When the junction between β-Ga2O3 and β-In0.5Al1.5O3, coherently strained to (010)-oriented β-Al0.75In0.5Ga0.75O3 is calculated with a dielectric-dependent hybrid + SOC (remark: this method failed a lab check: barrier for holes), the valence band offset ΔEv (positive if lower in β-In0.5Al1.5O3) is 0.264 eV.
We ran HSE06 + SOC on the junction between Al0.875Ga0.125As0.0625Sb0.9375 and Zn0.9375Hg0.0625Te, coherently strained to (110)-oriented GaSb and found that its valence band offset ΔEv (positive if lower in Zn0.9375Hg0.0625Te) is 0.373 eV, its calculated band gap of Al0.875Ga0.125As0.0625Sb0.9375 is 1.441 eV and its calculated band gap of Zn0.9375Hg0.0625Te is 1.774 eV.